Simulation summary

With DFT-PBEsol, we obtain for RuSi (#221) (uniaxial tension along [100] superimposed on a constant hydrostatic pressure of 8 GPa, other stress components relaxed, stress and strain relative to the hydrostatic state) (remark: not checked against measurements; in r2SCAN an instability sets in before the peak) an ideal tensile strength (first peak of the true stress) of 29.9 GPa and an engineering tensile strain at the peak stress of 10 %.